First-principles data

TlGdTe2 [R-3m] / r2SCAN+rVV10 / vibrational free energy at 50 K 13 meV per atom / vibrational free energy at 100 K 3 meV per atom / vibrational free energy at 200 K -33 meV per atom / vibrational free energy at 298 K -81 meV per atom / vibrational free energy at 600 K -271 meV per atom / vibrational free energy at 1000 K -585 meV per atom
orthorhombic BiAgK2 [Cmcm] / HSE06 + SOC / intrinsic carrier concentration at 600 K 1.2e+15 cm⁻³ / intrinsic carrier concentration at 900 K 8.9e+16 cm⁻³
orthorhombic AlSr3P3 [Cmce] / r2SCAN and r2SCAN+rVV10 / low-frequency dielectric constant 15.4
AgZnGaS3 [Cm] / r2SCAN meta-GGA / α_e 0.451 / conduction-band polaron binding energy 18 meV / electron polaron mass 0.21 mₑ / hole Fröhlich coupling constant 1.30 / hole polaron binding energy 52 meV / polaronic hole mass 1.6 mₑ
rhombohedral CuNdO2 [R-3m] / r2SCAN meta-GGA / α_e 1.86 / conduction-band polaron binding energy 88 meV / electron polaron mass 0.93 mₑ / hole Fröhlich coupling constant 3.20 / hole polaron binding energy 154 meV / polaronic hole mass 4.3 mₑ
CuAu-type GaInP2 / r2SCAN meta-GGA (remark: signs depend on the cell's orientation) / nonlinear optical coefficient d31 -57.5 pm/V
tetragonal GaZn2CuTe4 [I-42m] / r2SCAN and r2SCAN+rVV10 / n (E ⊥ c) 3.077 / n (E ∥ c) 3.047
La2FeGaO6 [P21/c], at 600 K / r2SCAN+U / intragrain lattice thermal conductivity along a for a grain size of 100 nm 2.3 W/(m K) / κ_L ∥ b (within one 100 nm grain) 2.1 W/(m K) / lattice contribution to the thermal conductivity along c within one grain of size 100 nm 2.1 W/(m K)
rhombohedral SiAsTe3 [R-3] / r2SCAN+rVV10 / highest lattice vibrational frequency 511 1/cm / arithmetic mean of the phonon frequencies 145 1/cm / Debye temperature Θ_D based on the mean phonon frequency ⟨ω⟩ 278 K / largest phonon DOS gap 153 1/cm / energy of zero-point lattice vibrations 26.9 meV per atom / constant-volume specific heat (Cv, 298 K) 0.242 J/(g K)
tetragonal SrCo2V2O8 (strontium cobalt vanadate) [I4_1cd] / r2SCAN+U and HSE06 / maximum longitudinal piezoelectric stress coefficient 0.61 C/m² / effective d_33 along the optimum direction 4.3 pC/N / maximum piezoelectric strain constant in shear 6.7 pC/N / magnitude of the hydrostatic piezoelectric coefficient d_h 4.2 pC/N / longitudinal g_max 36.7 mV m/N / max. thickness-mode k² 2.2 %
rhombohedral ScMg2SbO6 [R3] / r2SCAN meta-GGA (remark: signs depend on the cell's orientation) / nonlinear optical coefficient d33 -4.22 pm/V / nonlinear optical coefficient d22 2.01 pm/V / nonlinear optical coefficient d31 0.98 pm/V / nonlinear optical coefficient d11 -0.61 pm/V
FeOCl-type titanium nitride iodide, electrons / HSE06 + SOC / thermoelectric power (TEP) at 600 K with doping of 1e+18 per cubic centimetre -390 uV/K / thermoelectric power (TEP) at 600 K with doping of 1e+19 per cubic centimetre -315 uV/K / thermoelectric power (TEP) at 600 K with doping of 1e+20 per cubic centimetre -124 uV/K